According to ωB97M-V//r²SCAN+rVV10, ZnEt2 adsorbed on Si0.5Ge0.5(100)-(2×1), with one Cl on each dimer atom (not dissociated, surface concentration 0.82E14 cm-2) (remark: not checked against measurements; one random arrangement of the alloy; at best metastable, as a reacted form is lower in r2SCAN+rVV10) has an adsorbate binding energy Eb (more negative = stronger binding) of -0.45 eV.

According to RPBE//rev-vdW-DF2, CH2OH on EtCp-precovered Ru(0001) (1.3 EtCp/nm²) (slab cell with a surface area of 1.59 nm²) (remark: the same calculation in rev-vdW-DF2 missed its lab check on clean surfaces; the clean surface's cell may differ in width) has an adsorption energy relative to that on the clean surface (positive = destabilized) of 0.20 eV.

At the r²SCAN+rVV10 level, rutile TiO2 ((110) film strained 25% of the way to the lattice of WO2, space group Imma, the ideal rutile cell's axes a ≤ b) (remark: not checked against measurements) shows a length of lattice vector a of 4.631 Å, a lattice parameter b of 4.631 Å, a unit cell parameter c of 2.906 Å, a unit-cell volume per formula unit (V/Z) of 31.15 Å^3 and a max(abs(α − 90°), abs(β − 90°), abs(γ − 90°)) of 0.7 °.

At the RPBE//rev-vdW-DF2 level, the reaction 1/2 [RhCl(CO)2]2(g) + 1/2 [AlCl3]2(g) + 2 H2(g) → RhAl(s) + 2 CO(g) + 4 HCl(g) (remark: this method missed its lab check, putting depositions too far uphill) shows a ΔE_rxn (electronic) of 2.89 eV, a free energy change of the reaction at 200 °C, 1 bar of each gas of 0.72 eV, a free energy change of the reaction at 300 °C, 1 bar of each gas of 0.30 eV and a free energy change of the reaction at 400 °C, 1 bar of each gas of -0.12 eV.

At the DD-RSH-CAM level, vanadium replacing Ti in rutile TiO2 shows a dNN(V–O) at q = +1 of 1.70 Å, a V off-site displacement, q = +1 of 0.27 Å, a dNN(V–O) at q = 0 of 1.76 Å, a V off-site displacement, q = 0 of 0.14 Å, a dNN(V–O) at q = -1 of 2.01 Å and a V off-site displacement, q = -1 of 0.00 Å.

According to CCSD(T)//ωB97X-D3(BJ), gaseous NiBr(NH2) (name: amidobromonickel) (remark: not checked against measurements; lacks the spin-orbit correction) has a vertical ionisation energy (VIE) of 9.67 eV.

At the HSE06 level, Au replacing Si in alpha-quartz SiO2 (P3221, #154) (charge +1, spin 1, about C1 symmetry, nucleus: O with 1 Si at 1.65 Å and 1 Au at 1.87 Å, 1.87 Å from the atom with the most spin, the higher in isotropic coupling's size of 2 such) shows a ¹⁷O isotropic hyperfine coupling constant of -12.6 MHz, a ¹⁷O dipolar hyperfine coupling T (A∥ = a_iso + 2T) of -29.8 MHz, an oxygen-17 quadrupole coupling constant (QCC) of 8.35 MHz, a ηQ of 0.71, a Voronoi atomic spin population ρ of 0.360 electrons and a s-orbital spin population in the atom's PAW sphere of 0.006 electrons.

At the RPBE//rev-vdW-DF2 level, the reaction H2O* + Cl* → HCl* + OH* on Si-terminated C54-TiSi2(111) (remark: not checked against measurements) shows a reaction energy with each species adsorbed separately of 0.21 eV.

At the r²SCAN ΔSCF on r²SCAN+rVV10 geometries level, a Cl atom (bonded to Al) of intact adsorbed AlCl3 on p(2×1)-O/Mo(110) (0.5 ML, threefold hollow) (θ = 0.89 nm⁻²) (remark: not checked against measurements; at best metastable, as a reacted form is lower) shows a ΔBE(Cl 2p3/2) vs. Cl bonded to Al in AlCl3(g) (adsorbate-free surface work function Φ added) of -1.89 eV, an initial-state part of BE(Cl 2p3/2) + Φ(adsorbate-free surface) − BE(2p3/2 of Al-bonded Cl in AlCl3 gas) of -0.39 eV and a final-state contribution to the Cl 2p3/2 core-level shift relative to Cl bonded to Al in gas-phase AlCl3, with the work function of the adsorbate-free surface added of -1.50 eV.

According to HSE06 on r²SCAN+rVV10 geometries, 6.25 cat.% Ga + 6.25 cat.% Sc co-doped tetragonal ZrO2 (P42/nmc) with compensating O vacancies on 3.12% of O sites (zero pressure, one Zr28Ga2Sc2O62 SQS) (remark: not checked against measurements) has a calculated energy band gap (counting any defect levels) of 5.5 eV.

At the ωB97X-D3(BJ) level, gaseous SiMe3(NEtMe) (name: (ethylmethylamino)trimethylsilane) shows a ZPE of 6.077 eV.

At the r²SCAN level, a Zn atom (bonded to 3 O; 3.04 Å from the defect) at an O vacancy holding one H (charge -1; as H on metal; the missing O was bonded to 1 In, 1 Ga and 1 Zn; nearest metals Ga at 1.8 Å, Zn at 2.1 Å, In at 2.7 Å, In at 3.0 Å and Zn at 3.0 Å) in a-InGaZnO (In:Ga:Zn = 5:1:6) (remark: such values missed their lab check; a learned potential made the glass; it may ionize in a larger cell; metals trap two of the electrons, and in HSE06 such forms are almost never as stable as charge +1; includes a lasting rearrangement of the glass) shows a ⁶⁷Zn quadrupolar coupling constant C_Q of 33.6 MHz and an asymmetry parameter η of the electric field gradient tensor of 0.35.

According to ωB97M-V//ωB97X-D3(BJ), the gas-phase electron-impact dissociative ionization GeOCl + e⁻ → O⁺ + GeCl + 2e⁻ (remark: not checked against measurements) has a thermochemical threshold at 0 K of 17.72 eV.

According to PW6B95-D3(BJ)//ωB97X-D3(BJ), the gas-phase protolysis SiCl(CH3)3 + N2H4 → SiCl(CH3)2(NHNH2) + CH4 (remark: the same calculation in ωB97M-V missed its lab check on activation energies) has an activation enthalpy at 298 K relative to the separated reactants on the singlet surface of 211.7 kJ mol⁻¹.

According to r²SCAN+rVV10, Hf0.5Zr0.5O2 (Pca2₁) doped with Ge at 6.25% of the cation sublattice ((111) film, -2% biaxial strain, one Hf15Zr15Ge2O64 SQS) has an effective coordination number of germanium of 5.4, a d_mean(Ge), bond length of 1.900 Å, an effective coordination number of hafnium of 6.5, a d_mean(Hf), bond length of 2.108 Å, an effective coordination number of zirconium of 6.6 and a d_mean(Zr), bond length of 2.124 Å.

According to r²SCAN, the bcc W(110) / 11 atomic planes of Ta-terminated rock-salt TaN(111) / bcc W(110) junction (listed from the bottom up, matched at 6:5:6 surface cells, strained by up to 1.3%, each crystal's close-packed rows turned from the last one's by 19° then 19°) (remark: this method missed its lab check; an idealized interface) has a work of adhesion between the TaN and the upper W of 5.55 J m⁻².

According to RPBE//rev-vdW-DF2, the reaction Al(acac)(CH3)* → Al(acac)* + CH3* on Al/Co-terminated CoAl(110) (acac: acetylacetonate) (remark: the program warned about an electronic state; the top lies below the separated reactants or products) has a reaction barrier measured from the adsorbed reactant of -0.28 eV.

According to r²SCAN+rVV10, trifluoroacetylacetone (enol) adsorbed on bare Co(0001) (not dissociated, surface concentration 1.19E14 cm-2) has an E_def,surf of 0.25 eV, a ΔE_def of the adsorbate of 2.37 eV, a ΔE_int of the deformed adsorbate and slab of -4.23 eV and a nonlocal dispersion contribution to the adsorption energy of -0.79 eV.

At the r²SCAN level, a Zn atom (bonded to 3 O; to 4 O without the defect; 1.84 Å from the defect) at an O vacancy (charge 0; the missing O was bonded to 1 In and 2 Zn; nearest metals In at 1.8 Å, Zn at 1.8 Å, Zn at 2.2 Å, Zn at 2.8 Å and In at 3.4 Å) in a-InGaZnO (In:Ga:Zn = 1:1:2) (remark: such values missed their lab check; a learned potential made the glass) shows a ⁶⁷Zn quadrupolar coupling constant C_Q of 24.3 MHz and an asymmetry parameter η of the electric field gradient tensor of 0.44.

According to ωB97M-V without VV10//ωB97X-D3(BJ), gaseous Ge(CH2tBu)Cl3 (name: trichloro(neopentyl)germane) has a dipole moment of 3.30 D.

At the r²SCAN level, an In atom (bonded to 6 O; 3.67 Å from the defect) at an O vacancy holding one H (charge +1; as H on metal; the missing O was bonded to 3 In and 1 Zn; nearest metals In at 2.1 Å, In at 2.3 Å, Zn at 2.4 Å, In at 2.7 Å and Zn at 3.1 Å) in amorphous In-Ga-Zn oxide (In:Ga:Zn = 4:2:3) (remark: such values missed their lab check, which had only other elements; a learned potential made the glass) shows a C_Q (e²qQ/h) of ¹¹⁵In of -117 MHz and an asymmetry parameter η of the electric field gradient tensor of 0.17.

According to ωB97X-D3(BJ), the reactant complex (RC) of the oxidative addition NiCl2(g) + SiH4(g) → NiH(SiH3)Cl2(g) (total spin 1) has an entropy change from the isolated reactants at 298 K and 1 bar of -95.2 J/(mol K), a sum of Hirshfeld charges on the atoms of the first reactant of -0.17 e and a net spin population on the first reactant fragment of 1.92.

According to ωB97M-V//ωB97X-D3(BJ), the gas-phase dissociative ionization e⁻ + Si(CH2SiMe3)F3 → Si(CH2SiMe3)F2⁺ (rearranged) + F + 2 e⁻ (remark: not checked against measurements) has a thermochemical threshold at 0 K of 12.44 eV.

According to ωB97M-V/SMD//B3LYP-D4 with no outer waters and a literature proton hydration energy, the aqueous half-reaction [Fe(C5H7O2)(H2O)4]²⁺ + e⁻ ⇌ [Fe(C5H7O2)(H2O)4]⁺ (ligand, in any protonation state: acetylacetonate) (remark: this method missed its lab check; the method's mean absolute error on like measurements is 0.49 V) has a standard electrode potential vs SHE of 1.26 V.

According to r²SCAN+rVV10 in VASP, HF on the bare copper (110) surface (not dissociated, surface concentration 0.93E14 cm-2) (remark: this method missed its lab check) has an adsorbate binding energy Eb (more negative = stronger binding) of -0.37 eV.

According to RPBE, an ordered alloy with B substituting for 1 of 6 Al atoms in AlN (P63mc, #186) (WZ structure, P31m Al5BN6 cell, charge state q = 0, (10-10)[-12-10] shear loading, other σij = 0) has a true shear stress at a shear strain of 1.4% of 1.87 GPa, a true shear stress at a shear strain of 3.5% of 4.64 GPa, a true shear stress at a shear strain of 7% of 8.98 GPa, a true shear stress at a shear strain of 10.5% of 12.8 GPa, a true shear stress at a shear strain of 14% of 15.9 GPa and a true shear stress at a shear strain of 17.5% of 18.0 GPa.

According to RPBE//rev-vdW-DF2, surface-bound RhO(MeNC(Me)NMe) on Rh(111) (Me-amd: N,N'-dimethylacetamidinate) (remark: the same calculation in rev-vdW-DF2 missed its lab check) has an E_form (ref. Rh(s), CH4(g), NH3(g), H2O(g), H2(g)) of 7.34 eV.

According to PBEsol on r²SCAN+rVV10 geometries, Sr3Ti2O7:Pb (Ruddlesden-Popper structure, 2 Pb in place of Sr per 2 f.u.) (lowest arrangement found, stress-free, space group P-1, the ideal Ruddlesden-Popper cell's axes a ≤ b) (remark: not checked against measurements) has a mean Born dynamical charge of titanium in the a direction of 7.05 e, an avg. Ti Born effective charge (BEC, bb component) of 6.49 e, a mean cc component of the Born effective charge tensor of Ti of 6.09 e, a mean Born dynamical charge of oxygen in the a direction of -3.20 e, an avg. O Born effective charge (BEC, bb component) of -3.04 e and a mean cc component of the Born effective charge tensor of O of -3.02 e.

According to r²SCAN+rVV10, polar orthorhombic (Pca21) ZrO2 with Al on 6.25% of the cation sites and Ta on 6.25% of the cation sites ((001) film at 0% biaxial strain, one quasi-random Zr28Al2Ta2O64 cell, single domain, axis 1 the long one and 3 along the polarization as counted from fluorite) (remark: not checked against measurements) has a piezoelectric constant e33 of -1.79 C/m2, a piezoelectric constant e31 of -2.45 C/m2, a piezoelectric constant e32 of -2.18 C/m2, a piezoelectric constant e15 of -0.36 C/m2 and a piezoelectric constant e24 of 0.82 C/m2.

According to PBEsol, α-NaHg (r2SCAN-optimized geometry with lattice parameters c < a < b) has a Sharvin conductance per unit area through the (111) plane of 0.478 ×10¹⁵ S/m².

According to r²SCAN, an In atom (bonded to 6 O; 3.44 Å from the defect) at interstitial H (charge -1; as a hydroxyl; nearest metals Zn at 2.3 Å, Zn at 2.3 Å, Zn at 2.6 Å, Zn at 2.7 Å and Zn at 2.9 Å) in amorphous In-Zn oxide (In:Zn = 1:5) (remark: such values missed their lab check, which had only other elements; a learned potential made the glass; it may ionize in a larger cell; metals trap two of the electrons, and in HSE06 such forms are almost never as stable as charge +1) has a C_Q (e²qQ/h) of ¹¹⁵In of 214 MHz and an asymmetry parameter η of the electric field gradient tensor of 0.82.

At the ωB97M-V without VV10//ωB97X-D3(BJ) level, gaseous TiCl3 (name: titanium trichloride) shows a dipole moment of 0.00 D.